DFT results

## ZnCu3Ni4 (I4/mmm, #139)
r2SCAN results
remark: doubtful
N(E) within ~0.2 eV of E_F: 1.199 states/eV per atom